Simulation summary

DFT-r2SCAN run on Ba3P2F4 (P4/mmm) finished: enthalpy of formation = -3.03 eV/atom
DFT-r2SCAN run on Co2Ni4B (P4/nbm) finished: ρ_calc = 8.79 g/cm3, decomposition energy (negative if stable) = 38 meV atom⁻¹, cohesive energy = 5.00 eV/atom, total DOS at the Fermi energy = 0.60 per eV per atom
r2SCAN+DMFT at 600 K with a fixed double counting, paramagnetic run on VPdAs (P-62m), double counting: fixed, bands: r2scan, kelvin: 600 finished: DMFT bandgap E_g in the PM phase = 0.0 eV, largest dynamically screened local magnetic moment along a single axis in the paramagnetic phase (DMFT) = 1.90 Bohr magnetons, highest DMFT-calculated instantaneous local moment along the quantization axis = 2.55 Bohr magnetons
DFT-r2SCAN run on W2MnB2 (P4/mbm) finished: highest magnetic moment on any atom = 2.43 Bohr magnetons, saturation magnetic polarisation J_s = 0.00 T, spin polarization ratio at the Fermi energy (absolute value) = 0.00 %, magnetic energy difference ΔE = E_other − E_FM (lowest-energy other order) = -37 meV per magnetic atom
r2SCAN+U run on SrCa3Cr4O8 (P4/mmm) finished: net magnetization = 0.00 μB/atom
r2SCAN+U run on Na2WTcO6 (P21/c) finished: decomposition energy (negative if stable) = 13 meV atom⁻¹
DFT-r2SCAN run on LaFe4Si2 (P4/nmm) finished: highest magnetic moment on any atom = 2.61 Bohr magnetons, saturation magnetic polarisation J_s = 0.51 T, spin polarization ratio at the Fermi energy (absolute value) = 13 %, magnetic energy difference ΔE = E_other − E_FM (lowest-energy other order) = -20 meV per magnetic atom
r2SCAN+U run on Gd2VO5 (Pnma) finished: ρ_calc = 6.72 g/cm3, decomposition energy (negative if stable) = -3 meV atom⁻¹
DFT-r2SCAN run on Sr2CoTeSe5 (I-4m2) finished: net magnetization = 0.00 μB/atom
DFT-r2SCAN run on Li2B4O7 (LTB) (I41cd) finished: net magnetization = 0.00 μB/atom
DFT-r2SCAN run on Ag2ZrGa (Pmma) finished: enthalpy of formation = -0.34 eV/atom
r2SCAN+rVV10 run on CoGa2VTe6 (R-3m) finished: atomic volume = 27.2 Å³ per atom
r2SCAN+rVV10 run on Sc2Te3 (scandium(III) telluride) (Pnma) finished: net magnetization = 0.00 μB/atom
r2SCAN+rVV10 run on Au2CSe (P1) finished: enthalpy of formation = 0.00 eV/atom
DFT-r2SCAN run on Ba2NiC2 (P-3m1) finished: atomic volume = 22.8 Å³ per atom
PBEsol+DMFT at 600 K run on Na2MgMoO4 (Pmn21), double counting: following, bands: pbesol, kelvin: 600 finished: share of the density of states projected onto magnetic ions at the poorer edge of that gap = 77 %